Simulation summary

Calculations on Ti2Zn3O7(010) surface (Cmc21, orthorhombic) with r2SCAN yield a surface energy of 1.1 J/m2.

Calculations on Al4HfC4(0001) surface (P-3m1, trigonal) with r2SCAN yield a surface energy of 1.2 J/m2.

With r2SCAN, we obtain for the (110) surface of Ag2MgGeTe4 (I-4) a surface energy of 0.4 J/m2.

With r²SCAN+U, we obtain for Nb8Co8PbSr15O48(110) surface (F-43m, cubic) (no spin) a surface energy of 1.8 J/m2.

With r²SCAN+rVV10, we obtain for HgCuTe2(001) surface (I-42d, tetragonal) a surface energy of 0.5 J/m2.

Calculations on AuCu3-type Sn3Pr(211) surface with r²SCAN+rVV10 yield a surface energy of 0.8 J/m2.

Calculations on Li12Na3KSi4O16(100) surface (I4/m, tetragonal) with r2SCAN yield a surface energy of 0.9 J/m2.

With r2SCAN, we obtain for W13Ta3(210) surface (Pm-3m, cubic) a surface energy of 3.9 J/m2.

Calculations on AlPd2La2(100) surface (C2/c, monoclinic) with r2SCAN yield a surface energy of 1.0 J/m2.

With r2SCAN, we obtain for the (010) surface of W7Mo5 (Cmmm) a surface energy of 3.5 J/m2.

Calculations on ZnBaOSe(11-20) surface (P63mc, hexagonal) with r2SCAN yield a surface energy of 0.5 J/m2.

With r2SCAN, we obtain for Nb8Ta3SbO28F4(010) surface (Cmmm, orthorhombic) a surface energy of 0.6 J/m2.

With r2SCAN, we obtain for MgPb15Te16(100) surface (Im-3m, cubic) (remark: may be polar) a surface energy of 0.3 J/m2.

Calculations on the (10-10) surface of Zr3Nb2Ga3 (P63/mcm) with r2SCAN yield a surface energy of 2.1 J/m2.

With r2SCAN, we obtain for In2TeS2(101) surface (I41md, tetragonal) (remark: may be polar) a surface energy of 0.5 J/m2.

Calculations on Co3Mo2Si(10-11) surface (P63/mmc, hexagonal) with r2SCAN yield a surface energy of 2.8 J/m2.

With r2SCAN, we obtain for MnBa2O3(100) surface (C2/c, monoclinic) a surface energy of 0.8 J/m2.

With r²SCAN+rVV10, we obtain for SnBi3S6(010) surface (Cmc21, orthorhombic) a surface energy of 0.4 J/m2.

With r²SCAN+rVV10, we obtain for BaTe2(100) surface (I4/mcm, tetragonal) a surface energy of 0.6 J/m2.

Calculations on ZnCa2AsN(100) surface (P21/m, monoclinic) with r2SCAN yield a surface energy of 0.8 J/m2.

Calculations on TaAs(105) surface (I41md, tetragonal) with r2SCAN yield a surface energy of 2.1 J/m2.

With r2SCAN, we obtain for Al4Fe5Si(110) surface (P4/mmm, tetragonal) a surface energy of 1.8 J/m2.

With r²SCAN+rVV10, we obtain for GdTl3Br6(001) surface (C2, monoclinic) a surface energy of 0.1 J/m2.

Calculations on Al(110) surface with r2SCAN yield a surface energy of 1.1 J/m2. In experiments on Al (Fm-3m), the mean surface energy is 0.98 J/m² (crystal-vapor).